DFT results

Nb3V3As2 (R32) by DFT (PBE) (remark: doubtful: it includes the strain energy of another functional's geometry) -> energy of mixing from V3As and Nb3As in the Pm-3n structure 48.83 meV/atom